Simulation summary

Within MACE-MPA-0 (machine-learned potential), ScGd3O in Pm-3m (biaxially strained by -2.4% in the (001) plane) (remark: not the ground state) is found to have a lowest optical phonon at the zone centre (negative if imaginary) of 83.53 cm⁻¹.
Within SevenNet-0 (machine-learned potential), Na2TaNb5O16 in P1 is found to have a lowest optical phonon at the zone centre (negative if imaginary) of 64.07 cm⁻¹.
ThNBr in P4/nmm (biaxially strained by -1% in the (001) plane) was studied in hybrid DFT (HSE06) (remark: doubtful: it relaxed to a cell whose proportions differ from the given one's by over 8%), where its lowest optical phonon at the zone centre (negative if imaginary) equals 65.60 cm⁻¹.
Within HSEsol, Ni2FeGe in Fm-3m is found to have a lowest optical phonon at the zone centre (negative if imaginary) of 162.6 cm⁻¹.
InMg7 in P-6m2 was studied in PET-MAD-S 1.6 (machine-learned potential), where its lowest optical phonon at the zone centre (negative if imaginary) equals 92.08 cm⁻¹.
Ge5C in P2_1 (ε_[010] = +3%, uniaxial) was studied in DFT-PBEsol, where its lowest optical phonon at the zone centre (negative if imaginary) equals 47.24 cm⁻¹.
Ru3Cr5 in P4/mmm was studied in MACE-MPA-0 (machine-learned potential), where its lowest optical phonon at the zone centre (negative if imaginary) equals 72.48 cm⁻¹.
Within DFT-PBEsol, Hg5S2SeTe2 in I-4m2 (remark: metallic, and in good metals electrons carry most of the heat; the lattice part leaves out scattering by electrons, so may be too high) is found to have a lowest optical phonon at the zone centre (negative if imaginary) of 12.19 cm⁻¹, a mean lattice thermal conductivity at 300 K of 0.498 W/(m K), a lattice thermal conductivity across the c axis at 300 K of 0.541 W/(m K) and a mean lattice thermal conductivity at 300 K with a single isotope of each element of 0.499 W/(m K).
GaInO3 in R3c (biaxially strained by +1.5% in the (0001) plane) was studied in DFT (r2SCAN), where its lowest optical phonon at the zone centre (negative if imaginary) equals 135.6 cm⁻¹, its mean lattice thermal conductivity at 300 K equals 8.385 W/(m K), its lattice thermal conductivity across the c axis at 300 K equals 8.246 W/(m K), its lattice thermal conductivity along the c axis at 300 K equals 8.662 W/(m K) and its mean lattice thermal conductivity at 300 K with a single isotope of each element equals 8.403 W/(m K).
GeHgS2 in P-3m1 was studied in PET-OMAD-S (machine-learned potential), where its lowest optical phonon at the zone centre (negative if imaginary) equals 14.97 cm⁻¹.
Pt3W2Nb in P4/mmm was studied in PET-OMat-S (machine-learned potential), where its lowest optical phonon at the zone centre (negative if imaginary) equals 65.35 cm⁻¹.
Within DFT-PBEsol, In2CuAgTe4 in I-4 (4 GPa) is found to have a lowest optical phonon at the zone centre (negative if imaginary) of 26.95 cm⁻¹.